When Mo at the Ir(111)/N-terminated wurtzite AlN(000-1) coincidence interface (most stable interstitial site, one solute atom per 0.77 nm², matched at 4:3 surface cells, rotated by 30°, AlN strained by 1% and 1%) is calculated with r2SCAN meta-GGA (remark: not checked against measurements; an idealized interface, with no sites tried inside the AlN), the E_seg relative to a substitutional site in bulk Ir (negative if bound) is 0.16 eV. When Si at the Ir(111)/TaN(0001) coincidence interface with N-terminated WC-type TaN (solute occupying the most open Ir site, one per 1.02 nm², surface cells matched 16:13, rotated by 13.9°, TaN strained 2.7% and 2.7%) is calculated with r2SCAN meta-GGA (remark: not checked against measurements; an idealized interface, with no sites tried inside the TaN), the E_seg relative to a substitutional site in bulk Ir (negative if bound) is -1.26 eV. When Sn solute at the Σ9(114)[1-10] STGB in fcc Ir (solute on the Ir site 0.8 Å away from the interface plane, boundary area of 1.25 nm² per solute atom) is calculated with r2SCAN meta-GGA (remark: this method missed its lab check), the E_seg relative to a substitutional site in bulk Ir (negative if bound) is -1.17 eV. When the coherent Ir(111)/Ru(0001) interface doped with P (1 solute per 0.77 nm², 1:1 surface unit cell match, twist angle 0°, Ru strain 0.5% and 0.5%) is calculated with RPBE (remark: not checked against measurements; an idealized interface, with no sites tried inside the Ru), the segregation energy at the most stable site, relative to a substitutional site in bulk Ir (negative = favorable segregation) is -0.05 eV.